| Crystal | Symmetry | Case | Method | Result |
|---|---|---|---|---|
| Fe$_{8}$Co$_{4}$PbGe$_{3}$ | P$\bar{4}$3m, cubic | - | HSE06 | magnetic moment 1.85 Bohr magnetons per atom |
| NiTaF6 | I4/mmm | - | PBEsol | N(E) within ~0.4 eV of E$_{F}$ 1.071 states/eV per atom; spin polarisation near the Fermi level -37.99 %; maximum site-projected spin moment 1.070 Bohr magnetons |
| SrPtGe | P213 | - | r²SCAN+rVV10 | power reflection coefficient at 589 nm 49.37 %; refractive index n (λ = 589 nm) 2.852; Im(ñ) at 589 nm 2.774; refractive index n (λ = 193 nm) 1.493; Im(ñ) at 193 nm 1.466 |
| Sr$_{5}$CaO$_{6}$ | C2/m, monoclinic | -3% (010) biaxial strain, out-of-plane dimension fixed | PBEsol | strain energy E$_{s}$ 23.98 meV atom⁻¹; average in-plane stress (tensile positive) -8.114 GPa |